Simulation summary

Calculations on C6N4 in P-43m with HSE06+D3 (remark: doubtful: two programs disagree under rVV10) yield an energy difference ΔE with respect to the P21/c phase of -371.4 meV atom⁻¹.